Crystal; Space group; System; Functional; Remark; Result
an Al vacancy near the interface of SiO2 on the polar faces of Al0.25Ga0.75N; -; 3.1 Å into the Al0.25Ga0.75N from interface 1, the metal face, (0001), of Al0.25Ga0.75N against SiO2, at a site bonded to 4 N; TASK; "one site in one model; the same calculation in HSE06 missed its lab check"; 0/-1 trap level above the Al0.25Ga0.75N valence band edge 0.44 eV
m-ZrO2; -; Tc incorporated on the Zr sublattice (TcZr), charge +2, spin 1/2, about C1 symmetry, nucleus: Zr with 7 O at 2.04 to 2.27 Å, 3.44 Å from the atom with the most spin; DD-PBE0 on HSE06 geometries; "hardly checked against measurements for such a metal; the isotropic part lacks core polarization"; b(⁹¹Zr) (axial hf coupling, A∥ = a + 2b) -1.88 MHz
wurtzite GaN(0001) thin-film capacitor with its top and bottom V(110) electrodes shorted together; -; 8 cation planes thick, bcc V strained to fit the film, single domain; LDA on r2SCAN+rVV10 geometries; "the same calculation in HSE06 missed its lab check; an interface reacted; a band edge is near the Fermi level in r2SCAN+rVV10, so carriers may spill into the film; in GaN, electron barriers came out too high and hole barriers too low"; "electron barrier Φ_e at the interface with negative bound polarization charge -0.09 eV; electron SBH at the interface on the head side of the polarization vector 0.95 eV; φ_Bp at the interface where P points from the electrode into the film 2.03 eV; Φ_p (P pointing toward the interface) 0.99 eV"
diamond-cubic Ge; Fd-3m; Mg on Ge's site, at the measured lattice, charge -1, spin 1/2, about Cs symmetry, nucleus: Ge with 4 Ge at 2.42 to 2.45 Å, 2.42 Å from the atom with the most spin; r2SCAN on HSE06 geometries; "not fully relaxed; probably depends on the cell's size; sensitive to the k-mesh; the isotropic part lacks core polarization"; "isotropic ⁷³Ge hyperfine constant 0.55 MHz; ⁷³Ge axial hyperfine parameter b (defined by A∥ = a + 2b) -0.79 MHz"
solid Fe(C6H4N)(C5H5) (C6H4N has SMILES [N-]=C=C1C=CC=C1); -; molecular crystal, space group P212121, 4 formula units per primitive cell; rev-vdW-DF2; "this method missed its lab check on differences between like compounds; melting and decomposition are ignored; this method overstates metal-organics' vapor pressures, on average over tenfold; this functional's sublimation energies depend on the pseudopotentials"; "vapour pressure at 25 °C expressed as log₁₀(p/Pa) -1.3; vapour pressure at 50 °C expressed as log₁₀(p/Pa) 0.0; vapour pressure at 100 °C expressed as log₁₀(p/Pa) 2.1; vapour pressure at 150 °C expressed as log₁₀(p/Pa) 3.6; temperature at which the vapour pressure of the solid reaches 1 Torr 375 K"
oxygen interstitial near the heterointerface of an amorphous HfO2 film on amorphous In2O3; -; 3.0 Å into the amorphous HfO2 from interface 2, bonded to 3 Hf + 1 O at charge 0, bonded to 3 Hf at charge -2; DFT-HSE06; "one site in one model; this method missed its lab check"; A_iso(17O) of the atom with the highest spin population, q = -1 -68.2 MHz
aqueous oxidation of the Si-H bond of Si(OH)3-H by peracetic acid with HF; -; 3 further explicit waters, etchant at 1 mol/L, its parts already together, multistep oxidation; ωB97M-V/C-PCM//B3LYP-D4; this method missed its lab check; "free energy of activation ΔG_act (25 °C, max. rise from reactants or any prior minimum) 108.2 kJ mol⁻¹; log10 of the Eyring rate constant per bond (s⁻¹) at 25 °C and 1 M preassociated etchant -6.2"
tetragonal (P42/nmc) HfO2 co-doped with 3.12 at.% Si and 3.12 at.% Ti (cation basis); -; stress-free, one quasi-random Hf30SiTiO64 cell; r2SCAN+rVV10; the tetragonal cell is distorted, and is tetragonal only on average; mean Ti bond length 1.919 Å
bare MgO(100); -; one impact of a neutral 50 eV Ar atom, incident along the normal, aimed at a point 0.1 Å from the highest atom, which is O, on a line that passes 0.09 Å from O at the top and 0.10 Å from Mg 2.1 Å below the top, slab at 0 K; r2SCAN molecular dynamics; "not checked against measurements; one trajectory, not a mean"; number of broken bonds remaining in the slab 0.00
AlN(10-10), with one NH2 on each top Al and one H on each top N; -; "reaction N-AlMe(OiPr)* + N2H4 → N-Al(OiPr)(NHNH2)* + CH4 (co-reactant's ligand exchange; following N-H* + AlMe2(OiPr) → N-AlMe(OiPr)* + CH4; the grafted Al is bonded to one N and one NH2 of the surface), 0.93 nm² cell"; HSE06-D3(BJ)//r2SCAN+rVV10; not checked against measurements; "adsorption energy before reaction (negative if bound) -0.57 eV; E_rxn (separated products vs. separated reactants) -0.44 eV; reaction energy from separated reactants to separated products, best site found -1.08 eV; pre-desorption reaction energy, from separated reactants to adsorbed products -0.68 eV; energy of desorption of the gaseous product 0.25 eV"
otherwise clean (110)-oriented InP surface; -; reaction CH3* + H* → CH4(g) (recombinative desorption) at two bonded surface atoms (In-CH3 and P-H), 1.47 nm² cell; transition-state theory on ωB97M-V//r2SCAN+rVV10; "r2SCAN+rVV10 missed its lab check on barriers; a higher saddle may lie on the way"; "log10 of the rate constant in s⁻¹ at 400 °C -1.8; log10 of the rate constant in s⁻¹ at 550 °C 0.9; log10 of the rate constant in s⁻¹ at 700 °C 2.8"
a-In–Ga–Zn–O with cation ratio In:Ga:Zn = 1:1:2; -; "18 non-hydroxyl O atoms (those within 4 Å of the defect) at an O vacancy holding two H (charge +2; as one H on metal and a hydroxyl; the missing O was bonded to 1 In, 1 Ga and 2 Zn; nearest metals Zn at 2.0 Å, Zn at 2.0 Å, In at 2.2 Å, Ga at 2.4 Å and Zn at 3.4 Å)"; DFT-r2SCAN; "not checked against measurements; a learned potential made the glass; without the cell's charged background, about 0.2 eV higher per unit of positive charge"; average defect-induced change in the initial-state O 1s binding energy of the same atoms 0.23 eV